[r2SCAN on HSE06 geometries] beta-Si3N4 in P63/m, Zr on Si's site, charge -1, spin 1/2, about Cs symmetry, nucleus: Zr with 5 N at 2.02 to 2.70 Å, part of the defect and with the most spin (remark: hardly checked against measurements for such a metal; much of the isotropic part may be the PAW potential's error; the isotropic part is numerically unsure by about 3 MHz; the orbital term is left out, and may be large; the isotropic part lacks core polarization; in a test radical the isotropic part was over 25% off the all-electron value): isotropic component of the ⁹¹Zr hyperfine tensor = 11.0 MHz
[r2SCAN-D4//ωB97X-D3(BJ)] gas-phase reaction Ru(EtCp)2 + Si(NH2)4 → Ru(NHSi(NH2)3)(EtCp) + EtCpH, second reactant: a molecular model of an amino group; surface modeled: silicon nitride; EtCpH: 1-ethylcyclopentadiene (remark: not checked against measurements; the saddle lies below the separated products; another of the model's groups binds in the highest saddle, which may lie too low): enthalpy barrier at 298 K with respect to the free reactants on the singlet potential energy surface = 166.9 kJ mol⁻¹